Calculated properties

compound & symmetry & system & functional & E_strained − E_unstrained [meV/atom] & ⟨σ_∥⟩ (tension positive) [GPa] \\
\hline
Li4RaSb2 & No. 166 & +0.5% biaxial strain in the (0001) plane & PET-MAD-S 1.6 (machine-learned potential) & 0.270 & 0.334 \\